{"compound": "2H-LiTaSe2", "system": "temperature: 300", "method": "r2SCAN+rVV10", "lattice thermal conductivity along c at 300 K by the Boltzmann equation in r2SCAN [W/(m K)]": 3.56}
{"compound": "La2GeTe", "space_group": "R-3m", "method": "r2SCAN's bands fitted to HSE06's (with spin-orbit coupling)", "band gap of the bands used, in HSE06 with spin-orbit coupling, negative for an overlap [eV]": -0.37}
{"compound": "LaScN2", "space_group": "R-3m", "method": "HSE06", "computed band gap [eV]": 0.80}
{"compound": "Cs2TeO3", "space_group": "P-3", "method": "a fit to the RPA's screening (on r2SCAN's bands)", "inverse range of the screening [Å⁻¹]": 1.25}
{"compound": "BeTi3B6O16", "space_group": "R3m", "method": "r2SCAN+U", "bulk modulus [GPa]": 211}
{"compound": "InOBr (indium oxybromide)", "space_group": "Pmmn", "method": "the Wannier-Mott model (on r2SCAN's masses and permittivity)", "binding energy of the exciton by the Wannier-Mott model [eV]": 0.220, "radius of the exciton by the Wannier-Mott model [Å]": 8.4}
{"compound": "Cs2LuGaO4", "space_group": "I-4", "system": "(100) face", "method": "r2SCAN", "surface energy [J/m2]": 0.72}
{"compound": "Pb2Sn2O7", "space_group": "Fd-3m", "method": "r2SCAN+rVV10", "density [g/cm³]": 8.59, "energy above competing phases [meV/atom]": 77, "cohesive energy [eV/atom]": 4.48, "states at Fermi level [per eV per atom]": 0.13}
{"compound": "SrZn2P2", "space_group": "P-3m1", "system": "temperature: 300", "method": "Boltzmann equation in r2SCAN", "mean lattice thermal conductivity in r2SCAN at 300 K [W/(m K)]": 8.2, "lattice thermal conductivity in its worst direction at 300 K by the Boltzmann equation in r2SCAN [W/(m K)]": 6.01, "ratio of the best direction's lattice thermal conductivity to the worst's at 300 K by the Boltzmann equation in r2SCAN": 1.54, "mean width of the phonons, as a share of their frequency, at 300 K by the Boltzmann equation in r2SCAN [%]": 2.15, "share of the lattice thermal conductivity that is tunnelling between modes at 300 K by the Boltzmann equation in r2SCAN [%]": 1.38}
{"compound": "AlTaSiO6", "space_group": "P42nm", "method": "HSE06", "volume [Å³/atom]": 9.4}
{"compound": "Sc2TcAl", "space_group": "Fm-3m", "system": "(111) face", "method": "r2SCAN", "work function [eV]": 3.36}
{"compound": "Hf4NH5", "space_group": "R3m", "method": "r2SCAN", "resistivity times mean free path [10⁻¹⁶ Ω m²]": 20.0, "resistivity times mean free path, along the best axis [10⁻¹⁶ Ω m²]": 18.6, "resistivity times mean free path, along the worst axis [10⁻¹⁶ Ω m²]": 20.8, "spin polarisation of the current, negative for the minority spin [%]": 0.00}
{"compound": "CsAgSe", "space_group": "Cmcm", "method": "HSE06", "computed band gap [eV]": 2.63}
{"compound": "alpha-NF3", "space_group": "Pnma", "method": "rev-vdW-DF2", "formation energy [eV/atom]": -0.53}
{"compound": "Zr5CuAlTe2", "space_group": "Cmc21", "method": "r2SCAN+rVV10", "density [g/cm³]": 6.92, "energy above competing phases [meV/atom]": 49, "cohesive energy [eV/atom]": 5.39, "states at Fermi level [per eV per atom]": 0.82}
{"compound": "BeGe2O5", "space_group": "Pnnm", "system": "temperature: 300", "method": "Boltzmann equation in r2SCAN", "mean lattice thermal conductivity at 300 K by the Boltzmann equation in r2SCAN [W/(m K)]": 18.11, "lattice thermal conductivity in r2SCAN at 300 K in the worst direction [W/(m K)]": 15.0, "ratio of the best direction's lattice thermal conductivity to the worst's at 300 K by the Boltzmann equation in r2SCAN": 1.39, "mean width of the phonons, as a share of their frequency, at 300 K by the Boltzmann equation in r2SCAN [%]": 1.04, "share of the lattice thermal conductivity that is tunnelling between modes at 300 K by the Boltzmann equation in r2SCAN [%]": 2.65}
{"compound": "PtSeS", "space_group": "F-43m", "system": "start: r²SCAN, carriers: electrons", "method": "G₀W₀@r2SCAN", "electron mass by G0W0, in the lightest direction [mₑ]": 0.36, "electron mass by G0W0, in the heaviest direction [mₑ]": 0.36, "assured density-of-states mass of the electrons by G0W0 [mₑ]": 0.77, "complexity factor of the electrons by G0W0": 3.1, "assured complexity factor of the electrons by G0W0": 3.1}
{"compound": "CdGeN2 (cadmium germanium nitride)", "space_group": "Pna21", "system": "temperature: 300", "method": "Boltzmann equation in PET-MAD, on a structure that the potential relaxed and DFT didn't", "share of the lattice thermal conductivity that is tunnelling between modes at 300 K by the Boltzmann equation in a learned potential [%]": 0.57, "share of the heat-carrying phonons' scattering that is by four-phonon collisions at 300 K by the Boltzmann equation in a learned potential [%]": 6.3, "free path beyond which half of the heat is carried at 300 K by the Boltzmann equation in a learned potential [nm]": 432.2, "lattice thermal conductivity along a at 300 K by the Boltzmann equation in a learned potential [W/(m K)]": 23.84, "lattice thermal conductivity along b at 300 K by the Boltzmann equation in a learned potential [W/(m K)]": 26.66, "lattice thermal conductivity along c at 300 K by the Boltzmann equation in a learned potential [W/(m K)]": 24.90}
{"compound": "AgZnPSe4", "space_group": "I-4", "method": "r2SCAN+rVV10", "volume [Å³/atom]": 24.9}
{"compound": "Y2Ru3Ge", "space_group": "R-3m", "method": "r2SCAN", "computed band gap [eV]": 0.00}
{"compound": "Mn2TiO6", "space_group": "P-31m", "method": "r2SCAN+U, Reuss's bound at 300 K", "Reuss bulk modulus at 300 K by r2SCAN+U [GPa]": 232.2}
{"compound": "LiCa5BiS2F10", "space_group": "I4mm", "method": "r2SCAN", "formation energy [eV/atom]": -3.52}
{"compound": "HfTiSi", "space_group": "P-62m", "method": "r2SCAN", "formation energy [eV/atom]": -0.80}
{"compound": "Ra2ThAu6", "space_group": "P6/mmm", "method": "r2SCAN with the coupling to phonons", "Sommerfeld coefficient γ in r2SCAN [mJ/(mol K²)]": 25.75}
{"compound": "CoRh2O4 (cobalt rhodite)", "space_group": "Fd-3m", "method": "r2SCAN", "density [g/cm³]": 7.11, "energy above competing phases [meV/atom]": 14, "cohesive energy [eV/atom]": 4.86}
{"compound": "SrCaAgInAs2H2", "space_group": "Pmna", "method": "r2SCAN", "shear modulus [GPa]": 27, "Young's modulus [GPa]": 68}
{"compound": "RaSiO3", "space_group": "P-1", "method": "r2SCAN", "electronic permittivity by r2SCAN": 2.83}
{"compound": "Ba3RuH6O", "space_group": "P4/mbm", "method": "HSE06", "computed least direct gap [eV]": 3.42}
{"compound": "L11 PtAg", "space_group": "R-3m", "system": "(01-15) surface", "method": "r2SCAN", "work function [eV]": 4.78}
{"compound": "Nd2MnN2", "space_group": "I4/mmm", "method": "SCAN", "remark": "4f moments left out", "net magnetic moment [μB/atom]": 0.00}
{"compound": "Ag3Br", "space_group": "I4/mmm", "method": "r2SCAN, for the best-conducting or the mean polarisation", "energy of the lowest plasmon for the best-conducting or the mean polarisation [eV]": 1.76}
{"compound": "BiTiWO6", "space_group": "F-43m", "method": "r2SCAN", "width of the clear window above the lowest plasmon [eV]": 1.67, "width of the hyperbolic range of photon energy [eV]": 0.00, "chroma C*": 24, "lightness L*": 33, "redness a*": -6, "yellowness b*": -23}